First-principles data

crystal	symmetry	method	formation energy [eV/atom]
Ni2BiAsP2	P2_1	DFT-PBEsol	-0.23
ZrTi2N3	P-3m1	DFT-r2SCAN	-1.90